First-principles data

Within PBE+D3(BJ), an isolated sheet of ordered Bi2Se0.5S2.5 in Pm, no. 6 (number of layers: 3) (remark: doubtful) is found to have an EA of 5.1 eV.
An isolated sheet of ordered Mg0.5Zn0.5Cl2 was studied in AM05, where its EA equals 3.1 eV.
MoTaTe4 in P-6m2, no. 187 was studied in rev-vdW-DF2, where its lattice parameter a equals 3.606 Å and its unit cell dimension c equals 13.90 Å.
HfCoSi in F-43m, no. 216 was studied in PET-OMat-S (machine-learned potential), where its ΔEf equals -0.6 eV atom⁻¹.
Within optB88-vdW, a (001)-oriented CaAgZn surface in C2/m, no. 12 (5.3 Å slab) is found to have a WF of 2.1 eV.
MoReS4 in Pm, no. 6 was studied in r2SCAN+rVV10, where its ΔEf equals -0.7 eV atom⁻¹.
Within PBE, a (11-20)-oriented anti-CdCl2-type dicesium oxide surface in R-3m, no. 166 (4.1 Å slab) (remark: doubtful: it includes the strain energy of another functional's geometry) is found to have a surface energy γ of 0.1 J/m2.
Within PBE, a neutral vacant C site in Ti3HfCN3 in P4/mmm, no. 123 (supercell of 32 atoms) is found to have a DOS near EF (about ±0.4 eV) of 0.417 states/eV per atom.
Within HSE03, ZrTi3VN5 in I4mm is found to have a magnetic moment per atom of 0.1 μB/atom.
Within PBE+D3(BJ), Ag substituting for Mg in CaMgF4 in Cmmm (1 in 4) is found to have a net spin magnetization integrated over the cell of 1 μB and a largest local magnetic moment (spin contribution) of 0.650 μB.
Within PBE, CuGaSSe in Cc, no. 9 is found to have an isotropic aggregate VS of 2.564 km/s and a Debye temperature from elastic constants of 309.5 K.
Within MS2, a (11-20)-oriented RuCoAl4 surface in R-3m, no. 166 (8.1 Å slab) is found to have a WF of 4.5 eV.